PtAu₃ intermetallic in C2/m by RPBE (remark: doubtful: it includes the strain energy of another functional's geometry) -> formation energy 0.11 eV atom⁻¹
Pb₂SnSeTe₂(1 0 0) surface in Imm2, 4.4 Å film by r2SCAN -> E_vac − E_VBM 4.54 eV